Simulation summary

compound & system & theory & Bader charge of the reacting F atom at the transition state [e] & Bader charge of the reacting Al atom at the transition state [e] & Bader charge of the reacting C atom at the transition state [e] \\
\hline
GaF$_3$(01$\bar{1}$2), fivefold site & ligand transfer F* + Al(C2H5)3 → C2H5* + AlF(C2H5)2, which hands C2H5 to a top Ga atom (originally bonded to 5 F), in-plane supercell area: 2.01 nm2 & r2SCAN+rVV10 & -0.77 & 2.39 & -0.80 \\